DFT results

TS of the silylation Co(CH2CHCH2)(CO)3(g) + SiH4(g) → Co(SiH3)(CO)3(g) + CH3CHCH2(g), S = 0 pathway
functional: ωB97X-D3(BJ)
imaginary frequency magnitude: 752 1/cm
cobalt–hydrogen interatomic distance for the additional bond joining the reactants: 1.46 Å
Mayer bond index of the additional Co–H bond joining the two reactants: 0.58
q_Hirshfeld (first reactant fragment): 0.02 e

SnZn2O4 (P4122), Ag-on-Sn substitution (Ag_Sn)
functional: r2SCAN with HSE06 band edges
remark: such peaks were too low in GaN
Eem (radiative h⁺ capture, initial charge -1): 1.22 eV

h-BN, defect pair of a H interstitial and a H interstitial (H_i–H_i), at the measured lattice, charge -1, spin 1/2, about C2h symmetry
functional: PBEsol on HSE06 geometries
remark: this charge is never the stable one
total spin population on the B atoms: 0.41 electrons
total spin population on the H atoms: 0.37 electrons
total spin population on the N atoms: 0.22 electrons

reaction 2 RuH2(PF3)4(g) + 3 SiH4(g) → Ru2Si3(s) + 8 PF3(g) + 8 H2(g)
functional: CCSD(T) with measured sublimation enthalpies and rev-vdW-DF2's formation energy of the solid
change in enthalpy on reaction, ΔH, at 298 K: 0.73 eV